DFT results

We ran PBEsol ΔSCF on HSE06 geometries on a Hf atom (bonded to 6 O at 2.00 to 2.21 Å; 1.2 Å into the orthorhombic HfO2 from the interface) in a stack of o-phase HfO2(100) on an amorphous SiO2 layer (remark: atoms' shifts narrowly missed their lab check; one small model of the interface; the frozen core made Hf's shifts 21% too large in test molecules) and found that its core-level Hf 4f binding-energy shift (relative to the mean line inside the orthorhombic HfO2) is -0.17 eV, its initial-state part of the Hf 4f shift (relative to the mean line inside the orthorhombic HfO2) is -0.38 eV and its final-state (screening) part of the Hf 4f shift (relative to the mean line inside the orthorhombic HfO2) is 0.21 eV.
When a Hf atom (bonded to 6 O at 2.01 to 2.40 Å; 5.9 Å into the amorphous Hf0.5Zr0.5O2 from the interface) in a stack of amorphous Hf0.5Zr0.5O2 film on amorphous SiO2 is calculated with r2SCAN ΔSCF on HSE06 geometries (remark: atoms' shifts narrowly missed their lab check; one small model of the interface; the frozen core made Hf's shifts 21% too large in test molecules), the core-level Hf 4f binding-energy shift (relative to the mean line inside the amorphous Hf0.5Zr0.5O2) is -0.24 eV.
We ran PBEsol ΔSCF on HSE06 geometries on a Hf atom (bonded to 6 O at 1.98 to 2.22 Å; 2.3 Å from the defect's centre; 3.7 Å into the amorphous HfO2 from the interface) at an O vacancy (charge +2; 4.1 Å into the amorphous HfO2 from the interface) in a stack of amorphous HfO2 film on amorphous Al2O3 (remark: atoms' shifts narrowly missed their lab check; one small model of the interface; the frozen core made Hf's shifts 21% too large in test molecules) and found that its core-level Hf 4f binding-energy shift (relative to the same atom without the defect) is 0.51 eV, its initial-state part of the Hf 4f shift (relative to the same atom without the defect) is 0.51 eV and its final-state (screening) part of the Hf 4f shift (relative to the same atom without the defect) is 0.00 eV.
We ran PBEsol ΔSCF on r2SCAN geometries on a native Hf interstitial in monoclinic hafnia (P2_1/c) (charge +2, atom: Hf with 7 O at 2.05 to 2.26 Å, 4.2 Å from the defect) (remark: such values missed their lab check, which had only other elements; the frozen core may make Hf's shifts 10 to 20% too large; less sure, as charge may have moved towards the hole) and found that its core-level Hf 4f binding-energy shift (relative to the perfect crystal) is 0.33 eV.